DFT results

crystal  space group  theory  result
orthorhombic Zr3WN6  Cmc21  r²SCAN  largest principal value of the r2SCAN BTE lattice thermal conductivity tensor at 300 K 7.74 W/(m K)
MoH2  Fm-3m  r²SCAN  magnetic moment per atom 0.00 μB per atom